When F_O in low-density a-InGaZnO$_{4}$ (5.24 g/cm³) (at an O site originally bonded to Ga at 1.86 Å, Ga at 1.88 Å, Zn at 2.04 Å, Fermi level at the conduction band minimum, against ½F2 and ½O2) is calculated with r²SCAN (remark: a learned potential made the glass; not checked against measurements; one site in one model; in a larger cell the conduction band may take its electrons), the formation energy (charge -1) is 0.71 eV.